## scandium bromide [P63/m]
PBEsol+SOC results
calculated minimum direct band gap: 2.267 eV
lab value: ScBr3 (R-3): optical gap = 3.5 eV (p to d band edge, approximate, optical absorption)

## La2Mn2CGa2 [C2/m]
PET-OMat-S (machine-learned potential) results
K0: 58 GPa